{"compound": "cesium indium antimonide (Cs3InSb2)", "space_group": "No. 12", "method": "hybrid DFT (HSE06)", "calculated smallest valence-to-conduction band separation at the same k-point [eV]": 1.40, "calculated band-gap energy (incl. SOC) [eV]": 1.21}